DFT results

Q: What does r2SCAN on HSE06 geometries give for the N_{O}-Li_{i} complex in baddeleyite-type hafnium(IV) oxide (charge +1, spin 1/2, on the O site with 3 Hf at a mean 2.08 Å, about C1 symmetry, nucleus: Hf with 6 O at 2.05 to 2.24 Å and 1 N at 2.14 Å, 2.14 Å from the atom with the most spin) (remark: this charge is never the stable one; the isotropic part lacks core polarization)?
A: The Hf-177 isotropic HFCC is -14.6 MHz and the dipolar ¹⁷⁷Hf hyperfine coupling constant T (A∥ = a_iso + 2T) is 1.52 MHz.